Simulation summary

Task: estimate the r2SCAN+U result for bonshtedtite (sodium iron carbonate phosphate).
Answer: Bader volume averaged over Na sites 8.4 Å3, Bader volume averaged over Fe sites 10.1 Å3, Bader volume averaged over C sites 3.5 Å3, Bader volume averaged over P sites 2.8 Å3 and Bader volume averaged over O sites 15.7 Å3